DFT results

r2SCAN+rVV10 run on Al3AsS3 (#156) finished: formation energy = -0.98 eV per atom
r2SCAN+rVV10 run on Hg2OCl (#2) finished: D_calc = 8.01 g/cc, energy above the lowest-energy combination of other phases = 52 meV per atom, cohesive energy per atom = 1.96 eV per atom [expt.: Hg2OCl (terlinguaite, C2/c): density = 9.31 g/cm³ (X-ray)]
r²SCAN run on G-phase Sc6Ni16Ge7, interstitial C atom finished: E_b of one added C atom = 0.73 eV, ΔV_rel(C_i) = -0.9 Å^3, difference in total cell magnetic moment (with minus without one interstitial C atom) = -1.65 μB
r²SCAN run on ZrW2(211) surface (#227) finished: surface energy = 3.26 J/m2
r²SCAN run on CuTi8N4S8 (#166) finished: formation energy = -1.53 eV per atom
r2SCAN+rVV10 run on Ni3CoTe8 (#164) finished: formation energy = -0.23 eV per atom
r²SCAN run on Ca3Hf5Zr2N10(100) surface (#12) finished: surface energy = 1.01 J/m2
r²SCAN run on In8Ga7MoF32 (#2) (remark: the magnetic order is undecided) finished: magnetization M = 0.06 μB/atom
r²SCAN run on manganese gallium nitride (Mn3GaN) (#63) finished: D_calc = 6.72 g/cc, cohesive energy per atom = 3.87 eV per atom, total density of states (TDOS) at E_F = 0.293 per eV per atom
r2SCAN+rVV10 run on VSe5 (Cmcm) finished: formation energy = -0.42 eV per atom
r²SCAN run on HfPd2Cu (#139) finished: magnetization M = 0.00 μB/atom
HSE06 run on In4Ga2O9 (#15) finished: computed minimum direct band gap = 3.09 eV, computed energy gap including spin-orbit interaction = 2.99 eV, D_calc = 6.82 g/cc, energy above the lowest-energy combination of other phases = 25 meV per atom
HSE06 run on Gd2TiO5 (#62) finished: computed minimum direct band gap = 5.25 eV
r2SCAN+rVV10 run on Mg2Zn3As2Te2 (#113) finished: volume per atom = 25.3 Å³ per atom
PBEsol run on carobbiite (potassium fluoride) finished: elastic shear modulus = 18 GPa, Young's modulus of elasticity = 46 GPa [expt.: shear modulus = 16 GPa, Young's modulus = 41 GPa]
r2SCAN+rVV10 run on Rb6PtTe2(031) surface (#71) finished: surface energy = 0.20 J/m2
r²SCAN run on WNi13Pd2Al4 (#83), neutral Al vacancy defect, in the aluminum-rich limit finished: formation energy E_f = 3.50 eV
r²SCAN run on ScMnAl (#74) finished: magnetization M = 0.00 μB/atom
the study of a defect (r2SCAN, against HSE06's band edges, with one trapped carrier's self-interaction removed) run on AlSi4C4N (Cmc21), interstitial Cu finished: defect formation energy at mid-gap under the most favorable growth conditions = 5.20 eV, copper interstitial defect formation energy relative to the pure element, with the Fermi level at midgap = 5.20 eV
HSE06 run on Li4Ho3ScTe8 (#166) (remark: 4f levels left out) finished: computed energy gap including spin-orbit interaction = 1.14 eV
r²SCAN run on Pb3Ta4O13 (#160) finished: volume per atom = 14.8 Å³ per atom
r2SCAN+rVV10 run on Tl4Ag3AuTi2Te8 (#16) finished: D_calc = 7.26 g/cc, energy above the lowest-energy combination of other phases = 20 meV per atom, cohesive energy per atom = 3.34 eV per atom
r²SCAN run on titanium carbosilicide MAX phase(0001) surface finished: electron work function = 5.07 eV [expt.: Ti3SiC2 (P63/mmc): work function = 5.07 eV]
r²SCAN run on ScCu3As2 (P-3m1) finished: bulk modulus B = 112 GPa